DFT results

When aluminum tetraoxycarbide (Al4CO4) (Cmc21) is calculated with r2SCAN with HSE06 band edges, the p type limit above valence band is 1.37 eV and the n type limit below conduction band is -0.46 eV.
We ran r2SCAN on the (0001) surface of Zr5S8 (R-3m) (ending in half a plane of Zr over 3 S) and found that its surface energy is 0.50 J/m2.
When He migration by the interstitial mechanism in HfSiO4 (zircon-type, charge 0) is calculated with HSE06 (remark: this method missed its lab check), the migration barrier (along [0 0 1]) is 0.05 eV.
When the hafnium–vacancy complex (HfAl–VN) in aluminum nitride (AlN) is calculated with r2SCAN, the binding energy (positive if they attract) (Hf_Al(+1) + v_N(+2) → Hf_Al–v_N(+3)) is -0.78 eV, the binding energy (positive if they attract) (Hf_Al(+1) + v_N(+1) → Hf_Al–v_N(+2)) is -0.32 eV, the binding energy (positive if they attract) (Hf_Al(+1) + v_N(0) → Hf_Al–v_N(+1)) is 1.05 eV, the binding energy (positive if they attract) (Hf_Al(+1) + v_N(-1) → Hf_Al–v_N(0)) is 2.58 eV, the binding energy (positive if they attract) (Hf_Al(0) + v_N(-1) → Hf_Al–v_N(-1)) is 3.16 eV and the binding energy (positive if they attract) (Hf_Al(0) + v_N(-2) → Hf_Al–v_N(-2)) is 3.45 eV.
We ran r2SCAN+U+rVV10 on LiMnI4 (P2/m) and found that its site moments (Mn) is 4.38 μB.
We ran r2SCAN on the (011) surface plane of MoFe2B4 (Immm) (outermost layer Mo, subsurface Fe) and found that its work function is 4.11 eV.
We ran r2SCAN+rVV10 with HSE06 band edges on Be vacancy in α-BeCl2 (Ibam) and found that its unpaired electrons (charge +1) is 1, its unpaired electrons (charge 0) is 0.00, its unpaired electrons (charge -1) is 1 and its unpaired electrons (charge -2) is 0.00.
When the (001) surface plane of Zn2SnSiP4 (I-4) (outermost layer half a layer of P, subsurface ZnSi, from the bulk band edges) is calculated with HSE06, the ionization potential is 6.15 eV.
We ran r2SCAN on the (211) surface plane of Y12Ni6Sn (Im-3) (outermost layer Y, subsurface half a layer of Y and Ni) and found that its outer atoms move out from slab middle (Y) is -0.16 Å.
When the hydrogen interstitial (H_{i}) in zinc phosphorus trisulfide (Zn2P2S6) (C2/m) (growth conditions most conducive to defect formation) is calculated with r2SCAN+rVV10 with HSE06 band edges, the formation energy with Fermi level at valence band top (charge +1) is 0.02 eV, the formation energy with Fermi level at valence band top (charge 0) is 2.31 eV and the formation energy with Fermi level at valence band top (charge -1) is 3.34 eV.
When the (010) surface plane of Fe2AlB2 (Cmmm) (outermost layer Al, subsurface Fe) is calculated with r2SCAN, the work function is 4.01 eV.
When the (101) surface plane of Ti2Pt2GaBi (I-42d) (outermost layer half a layer of Pt, subsurface TiBi, from the bulk band edges) is calculated with r2SCAN, the electron affinity is 3.55 eV.
When the (001) surface of Sr2BN2I (P21/m) (ending in SrNI over B, from the bulk band edges) is calculated with r2SCAN, the electron affinity is 1.33 eV.
We ran r2SCAN+U on a random mixed crystal of NixMg1−xMoO4 (x = 0.125) (P2/c) and found that its mean sizes of spin moments in atomic spheres (Ni) is 1.70 μB.
We ran HSE06 on the (001) surface plane of YScTe3 (P21/m) (outermost layer Te, subsurface Y, from the bulk band edges) and found that its electron affinity is 5.66 eV.
When strontium at the silver position (SrAg) in Ag2GeTe2S (Cmc21) is calculated with r2SCAN+rVV10 with HSE06 band edges, the transition level above valence band (+1/0) is 0.45 eV, the transition level below conduction band (+1/0) is 0.23 eV, the transition level above valence band (0/-1) is 0.46 eV and the transition level below conduction band (0/-1) is 0.22 eV.
When the (001) surface plane of Li2Tm3Ge3 (Cmcm) (outermost layer Ge, subsurface Li) is calculated with r2SCAN, the surface energy is 1.35 J/m2.
When CaAu2GeSe2S2 (C2) is calculated with r2SCAN+rVV10, the layer thickness between outermost nuclei is 3.08 Å, the layer spacing in the crystal is 4.33 Å and the shortest contact between layers is 3.26 Å.
When the (02-21) surface plane of ZnP2N4 (R-3) (outermost layer P, subsurface N, P and ZnN3) is calculated with r2SCAN, the outer atoms move out from slab middle (P) is -0.53 Å.
We ran HSE06 on the (11-1) surface plane of Ag2Al2Te3S (C2) (outermost layer AgAlTe, subsurface S, from the bulk band edges) and found that its ionization potential is 5.77 eV.
When C migration by the interstitial mechanism in BN (hexagonal, charge 0, unpaired electrons: 2) is calculated with RPA+ on HSE06's orbitals (remark: this method missed its lab check), the migration barrier (within the (0 0 1) plane) is 0.55 eV.
When the (102) surface plane of Cd3ZnTe4 (I-42m) (outermost layer Te, subsurface Cd3ZnTe2) is calculated with r2SCAN+rVV10, the tensile surface stress averaged over directions is 0.3 N/m.
When the (011) surface plane of La4Au3Ge (Pmm2) (outermost layer La, subsurface Au, Au, La, La and Ge) is calculated with r2SCAN, the work function is 3.34 eV.
We ran r2SCAN with HSE06 band edges on fluorine at the oxygen position (FO) in calcium pyrotantalate (Ca2Ta2O7) (C2/m) (Wyckoff 8j, (x, y, z) = (0.23, 0.16, 0.21), defect E_f minimized over growth conditions) and found that its formation energy with Fermi level at valence band top (charge +1) is -3.25 eV, its formation energy with Fermi level at valence band top (charge 0) is 1.74 eV and its formation energy with Fermi level at valence band top (charge -1) is 7.17 eV.